## WMoSe4, sheet, +2% biaxial strain in its plane
DFT-PBEsol results
ionization potential: 5.4 eV

## V<sub>2</sub>MoO<sub>8</sub> (vanadium molybdenum oxide), isolated sheet, -0.5% uniaxial strain along a shortest lattice vector
DFT-PBE results
remark: doubtful
ionization potential: 8.4 eV